DFT results

optB88-vdW//r²SCAN+rVV10 predicts that the reaction Mo(NMe2)4 → C8H23MoN4* + H* (by C-H scission; Mo(NMe2)4 = tetrakis(dimethylamido)molybdenum) on bare cobalt(0001) (A = 0.84 nm² per cell) (remark: not checked against measurements) has a reaction energy to the adsorbed products relative to the separated reactants (annealed surface) of -3.06 eV.
rev-vdW-DF2//r²SCAN+rVV10 predicts that the reaction In* + 3 F* + 3 Hhfac(g) → In vacancy + In(hfac)3(g) + 3 HF(g) at a top In atom (originally bonded to 3 O and 3 F) on F-covered bixbyite In₂O₃(111) with 3.4 F atoms per nm² (surface area of 1.78 nm² per cell) (remark: r2SCAN+rVV10 missed its lab check on which materials etch) has an energy of the overall reaction per atom removed of 3.95 eV.
r²SCAN ΔSCF on r²SCAN+rVV10 geometries gives an F atom (in F4S, which has no bond to the surface; bonded to S; F-S 1.56 Å; one of 2 alike) of reacted SF6 (split into F4S (with no bond to the surface) and 2 × F (on Si)) on dimerized (100) surface of Si₀.₅Ge₀.₅ with (2×1) periodicity and one hydrogen atom adsorbed on each dimer atom (coverage 0.82 × 10¹⁴ cm⁻²) (remark: not checked against measurements; one random arrangement of the alloy; other products may be lower) an initial-state F 1s chemical shift referenced to S-bonded F in the free SF₆ molecule of 0.28 eV.
ωB97X-D3(BJ) gives gaseous SnCl2(OH2)⁺ (doublet, cation of: aquadichlorotin) a zero-point energy correction of 0.725 eV, an ω_min (harmonic) of 82 cm-1 and a highest harmonic frequency of 3846 cm-1.
optB88-vdW//r²SCAN+rVV10 predicts that the reaction O-[C4H12NSi]* + HfCp2Cl2 → O-Hf(C5H5)2Cl* + [C4H12NSi]Cl (HfCp2Cl2 = dichlorobis(cyclopentadienyl)hafnium) at a full inhibitor layer of bis(dimethylamino)dimethylsilane (bound by SiMe2(NMe2)2 + H* → SiC4H12N* + C2H7N; 2.1 per nm²) on amorphous SiO₂ surface with an OH density of 4.1 nm⁻² (A = 1.45 nm² per cell) (remark: not checked against measurements; one patch of a glass that a learned potential made; the slab has a lower form) has a ΔE, separated reactants → adsorbed products of 0.79 eV and a ΔE, separated reactants → separated products of 0.32 eV.
B2GP-PLYP-D3(BJ)//ωB97X-D3(BJ) gives the gas-phase ion-pair formation e⁻ + SiF2ClBr → SiF2Br⁺ + Cl⁻ + e⁻ (remark: not checked against measurements) a minimum energy thermochemically required for the reaction at 0 K of 9.64 eV.
B2GP-PLYP-D3(BJ)//ωB97X-D3(BJ) predicts that gaseous BCl(NH2)2 (name: diaminochloroborane) (remark: not checked against measurements) has an adiabatic ionisation energy of 9.60 eV.
B3LYP-D4/C-PCM gives aqueous Si(OSi(OH)3)F2-OSi(OH)3 (before any attack on the bond shown by the dash) an internuclear distance of the scissile Si–O bond to the leaving group of 1.601 angstrom.
r2SCAN meta-GGA gives monoclinic gallium sesquioxide [#12] (β-Ga2O3 structure, b < c < a, β = 104°, uniaxial compression along [100], all other stress components relaxed) a transverse strain perpendicular to the loading direction and to [010] at 10% compressive strain of 4.7 % and a transverse strain perpendicular to the loading direction and to [010] at 12% compressive strain of 6.7 %.
rev-vdW-DF2 gives solid C3H6Cl6Si3 (SMILES Cl[Si]1(Cl)C[Si](Cl)(Cl)C[Si](Cl)(Cl)C1) (molecular solid crystallizing in P1̄, primitive cell containing 2 formula units) an average Si-Cl bond distance of 2.068 angstrom, an average Si-C bond distance of 1.867 angstrom, an intermolecular d_min(Cl···H) of 2.83 angstrom, a shortest intermolecular chlorine–chlorine contact distance of 3.51 angstrom and an intermolecular d_min(Cl···C) of 3.72 angstrom.
a mean-field microkinetic model on RPBE//rev-vdW-DF2 (worse than guessing on published processes) predicts that thermal atomic layer deposition of NiSi from Ni(CH₂CHCH₂)₂ followed by SiH₄ on the mixed Ni/Si-terminated NiSi(111) surface (doses: 10 Pa for 2 s then 100 Pa for 10 s, with 5 s purges) (remark: this model missed its lab check; growth from the precursor alone may be false; the model has no sink for the precursor's carbon, so any that stays limits growth; no growth of NiSi, with solid C favoured; that may be false, as this functional puts deposition too far uphill) has a net areal density of Ni atoms added per cycle at 100 °C of 0.00 atoms/nm² and a net areal density of Si atoms added per cycle at 100 °C of 0.00 atoms/nm².
rev-vdW-DF2 gives the reaction Ru(tmm)* → Ru(CH2C(CH)CH2)* + H* on Ru(10-15) (tmm: trimethylenemethane) a C–H distance in the transition state, breaking bond of 1.57 angstrom, a ν_imag of the transition state (magnitude, slab frozen) of 831 cm-1, a total net Bader charge of the adsorbed species in the TS geometry of -0.54 e and a ΔZPE‡ (forward) of -0.16 eV.
HSE06 on r²SCAN+rVV10 geometries gives a T-phase (P42/nmc) Hf₀.₅Zr₀.₅O₂ (110) film with 6 layers of metal ions and vacuum on both sides (indexed on a 3.6 × 3.6 × 5.2 Å cell, Hf and Zr in alternate planes, 2×1 cell, bare, held to its symmetry) (remark: not checked against measurements; keeps its phase only while its symmetry is held; the k-mesh can miss a band edge) an electron affinity from the bulk CBM, averaged over both surfaces of 2.95 eV.
GGA-PBEsol gives beta-PdZn [#123] (at the r2SCAN equilibrium geometry) a ρλ along the a axis at constant λ of 14.8 ×10⁻¹⁶ Ω m², a ρ₀λ product along c (constant mean free path approximation) of 7.23 ×10⁻¹⁶ Ω m² and a ρλ (constant λ, from direction-averaged σ) of 11.0 ×10⁻¹⁶ Ω m².
r2SCAN meta-GGA predicts that ZrO₂:Yb (Pca2₁, 18.8% cation-site substitution, 4.69% of O sites vacant for charge balance) (0 GPa, Zr₂₆Yb₆O₆₁ quasirandom supercell, single configuration, single domain, 1-axis on the long axis, 3-axis on the polarization vector as defined from cubic fluorite) (remark: not checked against measurements; the polar phase is strongly distorted; functionals disagree widely) has a piezoelectric strain constant d33 of 1.4 pm/V and an effective piezoelectric coefficient d33,f of a clamped film along c of 0.66 pm/V.
LAK on r²SCAN geometries predicts that an O atom (bonded to 4 Zn; 2.78 Å from the defect) at an O vacancy holding two H (charge 0; as two H on metals; the missing O was bonded to 2 In and 2 Zn; nearest metals Zn at 1.9 Å, In at 2.1 Å, In at 2.2 Å, Zn at 3.0 Å and Zn at 3.3 Å) in amorphous In-Zn mixed oxide with a molar In-to-Zn ratio of 1:2 (remark: such values missed their lab check; a learned potential made the glass; the sign means little, as η is near 1) has a ¹⁷O quadrupolar coupling constant C_Q of -1.21 MHz.
ωB97M-V//ωB97X-D3(BJ) gives gaseous IrMe (name: methyliridium) a change in cation energy upon geometry optimization from the neutral structure of -0.01 eV and a ΔE for anion relaxation from the neutral equilibrium structure of -0.02 eV.
LAK on r²SCAN geometries gives an O atom (bonded to 2 Ga and 1 Zn; 3.90 Å from the defect) at interstitial H (charge +1; as a hydroxyl; nearest metals Zn at 2.4 Å, Zn at 2.5 Å, Ga at 2.6 Å, Zn at 2.7 Å and In at 2.7 Å) in amorphous In-Ga-Zn oxide (In:Ga:Zn = 1:3:2) (remark: such values missed their lab check; a learned potential made the glass) a ¹⁷O quadrupolar coupling constant C_Q of 4.87 MHz.
LDA + Landauer transport predicts that Co at the Σ5 [001] symmetric tilt grain boundary with (310) boundary plane in fcc Rh (sitting substitutionally on Rh positions, solute excess counted as 1.09 solute atoms per nm²) (remark: the same calculation in r2SCAN missed its lab check on pure metals' clean boundaries; what a magnetic solute adds depends strongly on the functional; may not be converged) has an excess specific resistance relative to the clean boundary of -0.008 fΩ m², a RA of 0.534 fΩ m², an average reflection probability R of 55.7 % and a Landauer conductance per unit area of 1.043 ×10¹⁵ S/m².
scalar-relativistic r²SCAN gives an isolated pair of neutral Cr and Ru atoms (lowest electronic state found) an energy of the HOMO with the atoms 0.6 Å apart of -3.22 eV, an energy of the HOMO with the atoms 0.7 Å apart of -3.92 eV, an energy of the HOMO with the atoms 0.8 Å apart of -4.01 eV, an energy of the HOMO with the atoms 0.9 Å apart of -4.19 eV, an energy of the HOMO with the atoms 1 Å apart of -3.27 eV and an energy of the HOMO with the atoms 1.1 Å apart of -3.38 eV.
r2SCAN meta-GGA gives the hcp Ru(0001) / 4 atomic planes of CsCl-type RuAl(110) / hcp Ru(0001) junction (bottom-to-top order, commensurate at 15:8:15 surface unit cells, ≤2.6% strain, close-packed directions aligned) (remark: an idealized interface) a Q_Bader/A of the lower Ru of -3.0 e/nm², a Bader charge per area on the RuAl (positive = electron deficit) of 6.0 e/nm² and a net Bader charge of the upper Ru normalised to interface area of -3.0 e/nm².
PBEsol on rescaled r²SCAN geometries (VASP) gives B substituting for C at the (0001) triple Shockley-type stacking fault, (5,3) in Zhdanov notation, in hexagonal carborundum [#186] (charge state -1 in 4H, measured from its bulk cubic site on whichever side of the polar fault is lower in energy, Zhdanov numbers listed towards the Si-terminated face) (remark: not checked against measurements; uncertain by about 0.01 eV from the potential step across the fault) a relative energy of the site with local cubic stacking 0.9 Å from the fault midplane on the cation-face side of 0.070 eV and a site energy at 1.6 Å from the fault center toward the anion face (cubic stacking) of 0.168 eV.
DLPNO-CCSD(T)/CBS//B3LYP-D4 plus ωB97M-V/SMD solvation predicts that the reaction HBr + Ge(OH)₃(OSiH₃) → SiH₃(OH) + GeBr(OH)₃ in aqueous solution (undissociated species, c = 1 mol/L, pure H2O as implicit solvent only) (remark: checked against only a few measurements) has a ΔG_rxn at 25 °C of -28.2 kJ/mol.
DFT-LDA predicts that the tetragonal polymorph of Hf₀.₅Zr₀.₅O₂ (P42/nmc) (epitaxially strained to the (001) plane of the polar phase at 0% biaxial strain, in its own lowest-energy orientation, single Hf₁₆Zr₁₆O₆₄ SQS) (remark: not checked against measurements) has a calculated energy gap of 4.25 eV.
r2SCAN meta-GGA gives an O atom (bonded to 1 In, 1 Ga and 1 Zn; to 2 In, 1 Ga and 1 Zn without the defect; 3.04 Å from the defect) at an O vacancy holding two H (charge 0; as two H on metals; the missing O was bonded to 1 Ga and 2 Zn; nearest metals Zn at 1.8 Å, Zn at 1.9 Å, Ga at 2.4 Å, Zn at 3.3 Å and Ga at 3.3 Å) in amorphous In-Ga-Zn oxide (In:Ga:Zn = 1:1:4) (remark: not checked against measurements; a learned potential made the glass; with the core hole its sign may differ) an O 1s binding energy shift without final-state effects, relative to the O average in the defect-free film of 0.46 eV and an O 1s binding energy shift in the initial-state approximation, relative to the same atom without the defect of 0.18 eV.
LAK on r²SCAN geometries predicts that an O atom (bonded to 2 In and 1 Zn at 1.97 to 2.07 Å) in InGaZnO₄ (amorphous, low density, 5.53 g/cm³) (melt-quench model no. 6, without defects) (remark: such values missed their lab check; a learned potential made the glass) has a ¹⁷O quadrupolar coupling constant C_Q of 4.32 MHz.
HSE06 on r²SCAN geometries gives an O atom (bonded to 2 In and 1 Zn; 3.33 Å from the defect) at an O vacancy (charge 0; the missing O was bonded to 4 In; nearest metals In at 1.9 Å, In at 2.2 Å, In at 2.6 Å, In at 2.7 Å and Zn at 3.2 Å) in amorphous phase of In-Ga-Zn-O with 2:1:1 cation stoichiometry (remark: such values missed their lab check; a learned potential made the glass) a ¹⁷O quadrupolar coupling constant C_Q of 3.02 MHz.
r²SCAN+rVV10 gives the removal of one surface atom as Ni(g) on Cl adsorbed on clean Ni(111), coverage 9.6 nm⁻² (surface area of 0.62 nm² per cell) (remark: not checked against measurements; an upper bound) an energy cost of removal at the easiest site found, with any ligands abstracted from the surface of 5.12 eV.
DD-PBE0 + transition-state theory with r²SCAN prefactors gives interstitial H in amorphous In-Ga-Zn oxide (In:Ga:Zn = 2:2:1) (168-atom sample no. 2) (remark: a learned potential made the glass; the activation energy is too high, to judge by measurements) a log10 of the defect diffusion coefficient in cm²/s for charge state +1 at 100 °C of -20.8, a log10 of the defect diffusion coefficient in cm²/s for charge state +1 at 200 °C of -16.6, a log10 of the defect diffusion coefficient in cm²/s for charge state +1 at 300 °C of -13.9 and a log10 of the defect diffusion coefficient in cm²/s for charge state +1 at 400 °C of -11.9.
RPBE//rev-vdW-DF2 predicts that the reaction cyclo[C(CH2CH3)(SiI)CHCHCHCH]* → cyclo[C(CH2CH3)(Si)CHCHCHCH]* + I* on Ni-terminated δ-Ni2Si(100) (axes b < a < c) (remark: not checked against measurements) has a reaction energy with each species adsorbed separately of -1.09 eV.
HSE06 (relaxed in HSE06) predicts that O vacancy in amorphous In–Ga–Zn–O with a cation ratio In:Ga:Zn of 1:1:2 (sample #2, 162 atoms) (remark: a learned potential made the glass; not checked against measurements; the RPA puts such levels lower in energy) has a depth of the thermodynamic transition level ε(+2/0) below the CBM, using the most stable site for each charge of -0.15 eV.
DFT-LDA predicts that anatase TiO2 with 1 C for Ti in 8 formula units (stress-free, space group P1, the ideal anatase cell's axes a ≤ b, single domain at 0 K and fixed strain) (remark: the same calculation in r2SCAN+rVV10 missed its lab check; the cell is polar, so this may be a frozen ferroelectric's response) has a lowest eigenvalue of ε(0) of 20.6, a middle eigenvalue of ε_static of 35.0 and a maximum principal static relative permittivity of 38.3.